Simulation summary

compound & theory & remark & reaction energy (each species adsorbed separately) [eV] \\
\hline
the reaction CH3CCHC* → CH2CCHC* + H* on Ir(100) & rev-vdW-DF2 & not checked against measurements & -0.16 \\